Calculated properties

According to DFT (r2SCAN), L12 Mg₃In has an E_f of -0.11 eV per atom.